Computed values

[r2SCAN+rVV10] Si(100)-(2×1) with coadsorbed OH and H (one pair per dimer, all OH along one edge of the dimer row), band of the Si-O stretch of O bonded to Hf and Si (mixed with the Hf-O stretch of O bonded to Hf and Si; one mode per cell) at the reacting site before the step O-H* + O-HfCl3* → (O)2HfCl2* + HCl (earlier: HfCl4 binds at O-H and loses Cl as HCl), simulation cell of 1.2 nm²: mean length of the stretching bonds = 1.652 Å, Cartesian force constant between the bond's two atoms (along the bond) = 22.2 eV/Å², share of the named motion in the band = 56 %
[rev-vdW-DF2] amorphous SiO2 surface with 4.1 OH groups per nm², band of the symmetric C-H stretch of CH2 bonded to C and Si (one mode per cell) at the reacting site after the step O-H* + O-Si(nPr)Cl2* → (O)2Si(nPr)Cl* + HCl (earlier: Si(nPr)Cl3 binds at O-H and loses Cl as HCl), simulation cell of 1.5 nm² (remark: one small patch, and a learned potential made the glass; the product may have lower forms): mean length of the stretching bonds = 1.107 Å
[r2SCAN+rVV10] β-Si3N4(0001) (NH2: 6.0 nm⁻², NH: 6.0 nm⁻²), band of the N-H stretch of weakly hydrogen-bonded NH bonded to two Si (one mode per cell) at the reacting site after the step N-H* + SiCl4 → N-SiCl3* + HCl, simulation cell of 1.5 nm² (remark: the product may have lower forms): mean length of the stretching bonds = 1.016 Å, Cartesian force constant between the bond's two atoms (along the bond) = 40.0 eV/Å², hydrogen-bond length from H to N = 2.46 Å
[rev-vdW-DF2] OH-terminated α-Al2O3(0001) with 15.3 bridging OH nm⁻², band of the Si-O stretch of O bonded to two Al and Si (mixed with the bend of OH bonded to two Al; skeletal bend at Si bonded to three C and O; one mode per cell) at the reacting site before the step O-SiMe3* + TiCl4 → O-TiCl3* + SiMe3Cl (earlier: SiMe3(NMe2) binds at O-H and loses NMe2 as HNMe2), simulation cell of 1.4 nm²: mean length of the stretching bonds = 1.666 Å